First-principles data

With r2SCAN+rVV10 shifted to the HSE06 gap, we obtain for TlPbBiS3 (P21/m) a zero-frequency electronic refractive index of 3.58, an optical dielectric constant of 12.8, a real refractive index (589 nm) of 4.37, a birefringence Δn at long wavelengths of 0.091, a birefringence at a wavelength of 589 nm of 0.333 and a threshold energy for direct absorption of 1 per micrometer of 1.20 eV.